First-principles data

When LaNb₁₁O₂₉W [Cm] is calculated with r²SCAN (remark: the magnetic order is undecided), the maximum local magnetic moment is 0.20 μB, the magnetic polarization J is 0.01 T, the Fermi-level spin polarization magnitude is 12 % and the energy of the lowest non-ferromagnetic order relative to the ferromagnetic state is -3 meV per magnetic atom.
We ran r²SCAN on Ge₄Nb₅Tc [P4/m] (remark: the magnetic order is undecided) and found that its maximum local magnetic moment is 0.39 μB, its magnetic polarization J is 0.00 T, its Fermi-level spin polarization magnitude is 0.00 % and its energy of the lowest non-ferromagnetic order relative to the ferromagnetic state is -1 meV per magnetic atom.
When FeInLa₂O₆ [C2/m] is calculated with r2SCAN+U, the maximum local magnetic moment is 4.00 μB, the magnetic polarization J is 0.00 T and the energy of the lowest non-ferromagnetic order relative to the ferromagnetic state is -17 meV per magnetic atom.
We ran r2SCAN+U on Au₃Co₂FeO₆ [C2/m] and found that its maximum local magnetic moment is 3.98 μB, its magnetic polarization J is 0.00 T and its energy of the lowest non-ferromagnetic order relative to the ferromagnetic state is -7 meV per magnetic atom.
We ran r²SCAN on Al₂NbV [P4/mmm] and found that its maximum local magnetic moment is 1.21 μB, its magnetic polarization J is 0.00 T, its Fermi-level spin polarization magnitude is 0.00 % and its energy of the lowest non-ferromagnetic order relative to the ferromagnetic state is -67.2 meV per magnetic atom.
We ran r²SCAN on AgBe₃Cu₅Ti [P4mm] (remark: the magnetic order is undecided) and found that its maximum local magnetic moment is 0.61 μB, its magnetic polarization J is 0.08 T, its Fermi-level spin polarization magnitude is 4 % and its energy of the lowest non-ferromagnetic order relative to the ferromagnetic state is 1 meV per magnetic atom.
We ran r2SCAN+U on Ni₄O₅Zn [C2/m] and found that its maximum local magnetic moment is 1.67 μB, its magnetic polarization J is 0.00 T and its energy of the lowest non-ferromagnetic order relative to the ferromagnetic state is -81 meV per magnetic atom.
We ran r²SCAN on nickel(II) sulfate (NiSO₄) [Cmcm] and found that its maximum local magnetic moment is 1.68 μB, its magnetic polarization J is 0.00 T and its energy of the lowest non-ferromagnetic order relative to the ferromagnetic state is -16 meV per magnetic atom. In experiments on it, the ordered moment is 2.1 μB (orthorhombic, for Ni, 4.2 K).
When CuAmO2 [P63/mmc] is calculated with r2SCAN+U, the maximum local magnetic moment is 5.44 μB, the magnetic polarization J is 0.00 T and the energy of the lowest non-ferromagnetic order relative to the ferromagnetic state is -3 meV per magnetic atom.
We ran r²SCAN on AuCs₇ORb₂ [Cmcm] (remark: the magnetic order is undecided) and found that its maximum local magnetic moment is 0.02 μB, its magnetic polarization J is 0.00 T and its Fermi-level spin polarization magnitude is 0.00 %.
We ran r2SCAN+rVV10 on LaO(O2) [Cmcm] and found that its maximum local magnetic moment is 0.33 μB, its magnetic polarization J is 0.00 T and its energy of the lowest non-ferromagnetic order relative to the ferromagnetic state is -1 meV per magnetic atom.
We ran r2SCAN+U on AlCrMgO₄ [Imma] and found that its maximum local magnetic moment is 2.44 μB, its magnetic polarization J is 0.00 T and its energy of the lowest non-ferromagnetic order relative to the ferromagnetic state is -16 meV per magnetic atom.